First-principles data

Q: What does transition-state theory on r2SCAN+rVV10 give for the reaction [C4H9O3P]H* + HfCl4 → [C4H9O3P]HfCl3* + HCl at a full inhibitor layer of butylphosphonic acid (bound by BuPO3H2 + OH* → PC4H10O3* + H2O; 3.4 per nm²) on amorphous SiO2 with 4.1 OH per nm² (1.45 nm² cell, gas at 10 Pa) (remark: not checked against measurements; a chelated product may be lower; an unconfirmed saddle; one patch of a glass that a learned potential made; the slab has a lower form; with estimated vibrations)?
A: The common logarithm of the rate coefficient for the reverse process (per second) at 250 °C is 11.9.

Task: estimate the transition-state theory on r2SCAN+rVV10 result for the reaction [C6H6N]* + MoOF4 → F* + [C6H6N]MoOF3 at a full inhibitor layer of aniline (bound by aniline + OH* → C6H6N* + H2O; 4.5 per nm²) on amorphous Al2O3 with 7.2 OH/nm² (at a gas pressure of 10 Pa, in a 1.11 nm² simulation cell) (remark: not checked against measurements; from a constrained structure, not a true saddle; in the adsorbed product the ligand only bridges to the surface; one patch of a glass that a learned potential made; the slab has a lower form; the top may be a constrained point on the way into the layer; with estimated vibrations).
Answer: common logarithm of the rate coefficient for the reverse process (per second) at 400 °C 4.6

Task: estimate the transition-state theory on rev-vdW-DF2//r2SCAN+rVV10 result for the reaction O-H* + Hf(MeCp)2Me(OMe) → O-Hf(MeCp)2(OMe)* + CH4 (Hf(MeCp)2Me(OMe) = methoxo(methyl)bis(methylcyclopentadienyl)hafnium) at a full inhibitor layer of butylphosphonic acid (bound by BuPO3H2 + OH* → PC4H10O3* + H2O; 3.3 per nm²), less one molecule per cell, on amorphous HfO2 with 6.7 OH/nm² (at a gas pressure of 10 Pa, in a 1.19 nm² simulation cell) (remark: not checked against measurements; a product has no bond to the surface, and might desorb; a surface atom is drawn up, over an unknown barrier; an unconfirmed saddle; one patch of a glass that a learned potential made; with estimated vibrations).
Answer: common logarithm of the rate coefficient for the reverse process (per second) at 250 °C 1.4

Q: What does transition-state theory on r2SCAN+rVV10 give for the reaction MoCl5 → MoCl5* (between the inhibitors) at a full inhibitor layer of hexanethiol (bound by HexSH → C6H13S* + ½ H2; 6.1 per nm²), less one molecule per cell, on bare W(110) (1.48 nm² cell, gas at 10 Pa) (remark: not checked against measurements; each molecule is taken to wait as the bound ion; from a constrained structure, not a true saddle; the inhibitors move aside, over an unknown barrier; the reference layer relaxed to a lower form; the top may be a constrained point on the way into the layer; with estimated vibrations)?
A: The common logarithm of the rate coefficient for the reverse process (per second) at 400 °C is -10.4 and the log10 of the reaction probability at 400 °C is -0.8.

Q: What does transition-state theory on r2SCAN+rVV10 give for the reaction [C3H5O]* + MoCl5 → Cl* + [C3H5O]MoCl4* at a full inhibitor layer of acetone (bound by acetone → C3H5O* + ½ H2; 4.6 per nm²) on bare Mo(110) slab (at a gas pressure of 10 Pa, in a 1.54 nm² simulation cell) (remark: not checked against measurements; each molecule is taken to wait as the bound ion; from a constrained structure, not a true saddle; the top may be a constrained point on the way into the layer; with estimated vibrations)?
A: The common logarithm of the rate coefficient for the reverse process (per second) at 400 °C is 9.4.

Q: What does transition-state theory on r2SCAN+rVV10 give for the reaction [C4H8O3P]H* + RuO4 → [C4H8O3P]ORuO2(OH)* at a full inhibitor layer of butylphosphonic acid (bound by BuPO3H2 → PC4H10O3* + ½ H2; 5.7 per nm²) on bare Ru(0001) (1.57 nm² cell, gas at 10 Pa) (remark: not checked against measurements; each molecule is taken to wait as the bound ion; the reference layer relaxed to a lower form; with estimated vibrations)?
A: The common logarithm of the rate coefficient for the reverse process (per second) at 250 °C is -5.3 and the log10 of the reaction probability at 250 °C is -6.7.

Task: estimate the transition-state theory on optB88-vdW//r2SCAN+rVV10 result for the reaction [C4H9S]* + ZrCl4 → Cl* + [C4H9S]ZrCl3 at a full inhibitor layer of butanethiol (bound by BuSH → C4H9S* + ½ H2; 5.6 per nm²) on clean TiN (100) facet (at a gas pressure of 10 Pa, in a 1.78 nm² simulation cell) (remark: not checked against measurements; from a constrained structure, not a true saddle; in the adsorbed product the ligand only bridges to the surface; other bonds change too; the reference layer relaxed to a lower form; the top may be a constrained point on the way into the layer; with estimated vibrations).
Answer: common logarithm of the rate coefficient for the reverse process (per second) at 250 °C -3.8

Q: What does transition-state theory on r2SCAN+rVV10 give for the reaction [C5H7O2]* + HfI4 → I* + [C5H7O2]HfI3* at a full inhibitor layer of acetylacetone (enol) (bound by Hacac → C5H7O2* + ½ H2; 2.7 per nm²) on bare Cu(111) slab (at a gas pressure of 10 Pa, in a 1.48 nm² simulation cell) (remark: not checked against measurements; a product has no bond to the surface, and might desorb; from a constrained structure, not a true saddle; the top may be a constrained point on the way into the layer; with estimated vibrations)?
A: The common logarithm of the rate coefficient for the reverse process (per second) at 250 °C is -14.3.

Q: What does transition-state theory on HSE06-D3(BJ)//r2SCAN+rVV10 give for the reaction O-H* + HfCp(OMe)3 → O-Hf(C5H5)(OMe)2* + MeOH (HfCp(OMe)3 = (cyclopentadienyl)trimethoxohafnium) on OH-terminated wz-CoO(0001), 5.7 bridge-bonded OH per nm², a model for cobalt's native oxide (at a gas pressure of 10 Pa, in a 1.40 nm² simulation cell) (remark: r2SCAN+rVV10 missed its lab check on sticking probabilities)?
A: The common logarithm of the rate coefficient for the reverse process (per second) at 250 °C is 12.7 and the log10 of the reaction probability at 250 °C is 0.0.

Task: estimate the transition-state theory on ωB97M-V//r2SCAN+rVV10 result for the reaction O-H* + Hf(NO3)4 → O-Hf(NO3)3* + HNO3 on (0001) surface of β-Si3N4 with 6.0 OH and 6.0 NH groups per square nanometre (at a gas pressure of 10 Pa, in a 1.50 nm² simulation cell) (remark: r2SCAN+rVV10 missed its lab check on sticking probabilities; the slab has a lower form).
Answer: common logarithm of the rate coefficient for the reverse process (per second) at 250 °C 12.6 and log10 of the reaction probability at 250 °C -0.5

Task: estimate the transition-state theory on r2SCAN+rVV10 result for the reaction Hf(OiPr)4 → C12H27HfO4* + H* (by C-H scission; Hf(OiPr)4 = tetraisopropoxohafnium) on bare C54-TiSi2(001) slab (at a gas pressure of 10 Pa, in a 1.57 nm² simulation cell) (remark: this method missed its lab check on sticking probabilities; the slab has a lower form; with estimated vibrations).
Answer: common logarithm of the rate coefficient for the reverse process (per second) at 250 °C 10.7 and log10 of the reaction probability at 250 °C 0.0

Task: estimate the transition-state theory on HSE06-D3(BJ)//r2SCAN+rVV10 result for the reaction O-H* + MoO2Cl2 → O-MoO2Cl* + HCl on amorphous Ta2O5 with 4.7 OH/nm² (at a gas pressure of 10 Pa, in a 1.27 nm² simulation cell) (remark: r2SCAN+rVV10 missed its lab check on sticking probabilities; a higher saddle may lie on the way; a lower path may exist; a proton moves first, over the path's highest saddle; one patch of a glass that a learned potential made; other bonds change too; the slab has a lower form; with estimated vibrations).
Answer: common logarithm of the rate coefficient for the reverse process (per second) at 250 °C 12.3 and log10 of the reaction probability at 250 °C 0.0